Calculated properties

DFT (PBEsol) predicts that B-site Zn in beta-sodium tetrahydridoborate (P42/nmc) (sublattice concentration 1/8) has a substitution energy E_sub of 4.35 eV.

HSE06 hybrid DFT gives HfZr7C4N (R3m) a Hf8C4N–Zr8C4N mixing energy (R-3m endmembers as reference) of -1.165 meV per atom.

r²SCAN+rVV10 predicts that the (001) surface of Ru5Ir6Co (Immm) (11.3 Å film) (remark: doubtful: it includes the strain energy of another functional's geometry) has a specific surface energy of 3.70 J/m².

HSE06 hybrid DFT predicts that Ga6AlAs7 (Imm2) has a calculated width of the largest electronic gap close to E_F of 1.484 eV and a calculated energy gap between occupied and unoccupied states of 1.484 eV.

DFT-LDA predicts that a Bi substitutional on Ca (Bi_Ca) in orthorhombic CaTiO3 (Pnma) (25% Bi) (remark: doubtful) has a cell spin magnetic moment of 0.000 Bohr magnetons and a maximum local spin moment of 0.000 Bohr magnetons.

r²SCAN+SOC gives a Cd substitutional on Mg (Cd_Mg) (next to 3 In, 3 Ir, 4 Mg and 1 Ni) in Mg4IrNiIn2 (P-6m2) (1 in 16) a D(E) averaged from about 0.4 eV below to about 0.4 eV above E_F of 0.447 states/eV per atom.

r2SCAN meta-GGA gives an Ag substitutional on Sn (Ag_Sn) in hexagonal Ti3Sn (16.7% Ag) an a-axis lattice constant of 5.864 Å, a c of 4.753 Å, an average bond length at the dopant site (12 nearest neighbors) of 2.919 Å and a volume change per atom of -0.768 %.

mBEEF gives RbKMg6Cd2P6 (Fmm2) an effective mass of electrons of 0.42 m_e.